According to RPBE on r²SCAN geometries, Sb on Ta's site in amorphous TaB2 (mean over sites) (remark: not checked against measurements; a learned potential made the glass; only 2 sites gave a value; sites were chosen for an easy hop of the host's atom) has a relative activation energy for vacancy hopping vs Ta (barrier difference less binding) of -1.94 eV.
At the RPBE on r²SCAN geometries level, In on Ta's site in amorphous Cu50Ta50 (mean over sites) (remark: the same calculation in r2SCAN missed its lab check; a learned potential made the glass; only 2 sites gave a value; sites were chosen for an easy hop of the host's atom) shows a relative activation energy for vacancy hopping vs Ta (barrier difference less binding) of -0.70 eV.
At the RPBE on r²SCAN geometries level, Ag on Ta's site in amorphous TaC (mean over sites) (remark: not checked against measurements; a learned potential made the glass; some hops differ from the host atom's; only 1 site gave a value; sites were chosen for an easy hop of the host's atom) shows a relative activation energy for vacancy hopping vs Ta (barrier difference less binding) of -0.38 eV.